Ti3Ni2 (P4/mmm), (110) surface, 6.3 Å film
functional: GGA-PBEsol
surface energy γ: 1.95 J/m²

Ca5Pb3(10-11) slab (No. 193), film thickness 5.2 Å
functional: PET-OMat-S (machine-learned potential)
surface energy γ: 0.49 J/m²